First-principles data

With GGA-PBEsol, we obtain for Cs2SnCl4I2 in I4/mmm a formation energy per atom of -1.44 eV atom⁻¹.